Simulation summary

| compound | system | method | remark | intensity-weighted band centre (harmonic) [cm^-1] | harmonic wavenumber after deuteration (H → D) [cm^-1] |
|---|---|---|---|---|---|
| bare Mo(110) | band of the symmetric stretch of H bonded to Mo and Si (mixed with the antisymmetric stretch of H bonded to Mo and Si; 2 modes per cell) at the reacting site before the step Cl* + SiH3* → SiH3Cl (earlier: SiH3Cl dissociates at its bond to Cl), 1.1 nm² cell | r²SCAN+rVV10 | such values missed their lab check in r2SCAN+rVV10 | 1529 | 1087 |